Calculated properties

rev-vdW-DF2//r2SCAN+rVV10 predicts that an inhibitor layer of CF3COOH (bound by CF3COOH + NH2* → C2O2F3* + NH3) on a-Si₃N₄ surface bearing 4.3 NH₂ groups and 4.3 NH groups per nm² (1.16 nm² cell) (remark: r2SCAN+rVV10 missed its lab check on layers' densities and losses; one patch of a glass that a learned potential made; the slab has a lower form) has a reaction energy per added molecule from 0 to 0.9 per nm² of -0.90 eV, a reaction energy per added molecule from 0.9 to 1.7 per nm² of -0.59 eV, a reaction energy per added molecule from 1.7 to 2.6 per nm² of -0.51 eV, a reaction energy per added molecule from 2.6 to 3.4 per nm² of -0.26 eV and a reaction energy per added molecule from 3.4 to 4.3 per nm² of -0.05 eV.
optB88-vdW on rev-vdW-DF2 geometries predicts that an ordered monolayer of the thiol C12H26S (R-SH → RS* + H*, R = dodecyl, H* on a surface anion) on bare AlN(10-10) (remark: not checked against measurements; a small difference, which magnifies errors) has a reaction energy ΔE_r per molecule inserted into the monolayer (from 2.59 to 3.24 molecules/nm², negative if downhill) of -4.4 eV and a reaction energy ΔE_r per molecule inserted into the monolayer (from 3.24 to 4.32 molecules/nm², negative if downhill) of -4.4 eV.
optB88-vdW//r2SCAN+rVV10 predicts that an inhibitor layer of iodoethane (bound by EtI → C2H5* + I*) on amorphous HfO2 with 6.7 OH per nm² (1.19 nm² cell) (remark: r2SCAN+rVV10 missed its lab check on layers' densities and losses; one patch of a glass that a learned potential made) has a reaction energy per added molecule from 0 to 0.8 per nm² of -1.29 eV, a reaction energy per added molecule from 0.8 to 1.7 per nm² of -1.14 eV and a reaction energy per added molecule from 1.7 to 2.5 per nm² of -0.13 eV.
BEEF-vdW on rev-vdW-DF2 geometries predicts that an ordered monolayer of the carboxylic acid C13H10O2 (R-COOH → RCOO* + H*, R = biphenyl-4-yl, H* on a surface anion) on clean (001) surface of monoclinic WO₃ (remark: not checked against measurements; a small difference, which magnifies errors; at one density or more, protons moved, so the layer isn't quite the equation's product) has a reaction energy ΔE_r per molecule inserted into the monolayer (from 1.84 to 3.69 molecules/nm², negative if downhill) of -1.4 eV.
rev-vdW-DF2 gives an ordered monolayer of the amine C18H39N (R-NH2 → RNH2*, R = octadecyl) on bare (100)-oriented TiN surface (remark: not checked against measurements; a small difference, which magnifies errors) a reaction energy ΔE_r per molecule inserted into the monolayer (from 3.20 to 3.74 molecules/nm², negative if downhill) of -2.1 eV and a reaction energy ΔE_r per molecule inserted into the monolayer (from 3.74 to 4.48 molecules/nm², negative if downhill) of -2.2 eV.
r2SCAN+rVV10 on rev-vdW-DF2 geometries gives an ordered monolayer of the phosphonic acid C6H7O3P (R-PO(OH)2 → RPO3H* + ½ H2, R = phenyl) on Cu(111) (clean surface) (remark: not checked against measurements; a small difference, which magnifies errors) a reaction energy ΔE_r per molecule inserted into the monolayer (from 3.64 to 4.55 molecules/nm², negative if downhill) of -2.1 eV and a reaction energy ΔE_r per molecule inserted into the monolayer (from 4.55 to 5.21 molecules/nm², negative if downhill) of 1.4 eV.
HSE06-D3(BJ)//r2SCAN+rVV10 predicts that an inhibitor layer of 2,2,6,6-tetramethyl-3,5-heptanedione (enol) (bound by Hthd + OH* → C11H19O2* + H2O) on amorphous SiO₂ film surface with an areal OH density of 4.1/nm² (1.45 nm² cell) (remark: r2SCAN+rVV10 missed its lab check on layers' densities and losses; one patch of a glass that a learned potential made; the slab has a lower form) has a reaction energy per added molecule from 0 to 0.7 per nm² of -0.36 eV.
BEEF-vdW on rev-vdW-DF2 geometries gives an ordered monolayer of the alkyne C12H5F17 (R-C≡CH → RCC* + ½ H2, R = 1H,1H,2H,2H-perfluorodecyl) on Mo(110) (clean surface) (remark: not checked against measurements; a small difference, which magnifies errors) a reaction energy ΔE_r per molecule inserted into the monolayer (from 2.38 to 2.86 molecules/nm², negative if downhill) of -4.0 eV and a reaction energy ΔE_r per molecule inserted into the monolayer (from 2.86 to 3.58 molecules/nm², negative if downhill) of -3.8 eV.
rev-vdW-DF2//r2SCAN+rVV10 predicts that an inhibitor layer of N,N-dimethylaniline (bound by PhNMe2 → C8H10N* + ½ H2) on bare (110) face of tungsten (1.48 nm² cell) (remark: r2SCAN+rVV10 missed its lab check on layers' densities and losses) has a reaction energy per added molecule from 0 to 0.7 per nm² of -3.00 eV, a reaction energy per added molecule from 0.7 to 1.3 per nm² of -2.87 eV and a reaction energy per added molecule from 1.3 to 2 per nm² of -2.25 eV.
r2SCAN+rVV10 on rev-vdW-DF2 geometries gives an ordered monolayer of the silanetriol C6H8O3Si (O-H* + R-Si(OH)3 → O-Si(OH)2R* + H2O, R = phenyl) on α-Al₂O₃(0001) (hydroxylated, 15.3 μ-OH/nm²) (remark: not checked against measurements; the silanes aren't cross-linked; a small difference, which magnifies errors) a reaction energy ΔE_r per molecule inserted into the monolayer (from 3.41 to 5.11 molecules/nm², negative if downhill) of 1.9 eV.
optB88-vdW//r2SCAN+rVV10 predicts that an inhibitor layer of butanethiol (bound by BuSH → C4H9S* + H*) on clean (100)-oriented TiC surface (1.21 nm² cell) (remark: r2SCAN+rVV10 missed its lab check on layers' densities and losses) has a reaction energy per added molecule from 0 to 0.8 per nm² of -1.45 eV, a reaction energy per added molecule from 0.8 to 1.6 per nm² of -1.42 eV, a reaction energy per added molecule from 1.6 to 2.5 per nm² of -1.17 eV and a reaction energy per added molecule from 2.5 to 3.3 per nm² of -0.82 eV.
BEEF-vdW on rev-vdW-DF2 geometries gives an ordered monolayer of the amine C4H11N (R-NH2 → RNH2*, R = butyl) on Ru(0001) (clean surface) (remark: not checked against measurements; a small difference, which magnifies errors) a reaction energy ΔE_r per molecule inserted into the monolayer (from 3.97 to 4.54 molecules/nm², negative if downhill) of -1.3 eV and a reaction energy ΔE_r per molecule inserted into the monolayer (from 4.54 to 5.29 molecules/nm², negative if downhill) of -0.6 eV.
optB88-vdW//r2SCAN+rVV10 gives an inhibitor layer of butanethiol (bound by BuSH + OH* → C4H9S* + H2O) on hydroxylated wurtzite ZnO(0001), with 5.6 bridging OH per nm² (1.44 nm² cell) (remark: r2SCAN+rVV10 missed its lab check on layers' densities and losses) a reaction energy per added molecule from 0 to 0.7 per nm² of -0.76 eV, a reaction energy per added molecule from 0.7 to 1.4 per nm² of -0.84 eV, a reaction energy per added molecule from 1.4 to 2.1 per nm² of -1.00 eV, a reaction energy per added molecule from 2.1 to 2.8 per nm² of -0.98 eV, a reaction energy per added molecule from 2.8 to 3.5 per nm² of -0.69 eV and a reaction energy per added molecule from 3.5 to 4.2 per nm² of -1.18 eV.
r2SCAN+rVV10 on rev-vdW-DF2 geometries predicts that an ordered monolayer of the amine C12H27N (R-NH2 → RNH2*, R = dodecyl) on clean (1̄11) surface of monoclinic ZrO₂ (remark: not checked against measurements; a small difference, which magnifies errors) has a reaction energy ΔE_r per molecule inserted into the monolayer (from 2.25 to 4.51 molecules/nm², negative if downhill) of -1.6 eV.
optB88-vdW on rev-vdW-DF2 geometries gives an ordered monolayer of the thiol C12H23F3S (R-SH → RS* + H*, R = 12,12,12-trifluorododecyl, H* on a surface anion) on anatase-type TiO₂ with a clean exposed (101) plane (remark: not checked against measurements; a small difference, which magnifies errors; at one density or more, protons moved, so the layer isn't quite the equation's product) a reaction energy ΔE_r per molecule inserted into the monolayer (from 2.58 to 3.45 molecules/nm², negative if downhill) of -1.9 eV and a reaction energy ΔE_r per molecule inserted into the monolayer (from 3.45 to 3.88 molecules/nm², negative if downhill) of -2.1 eV.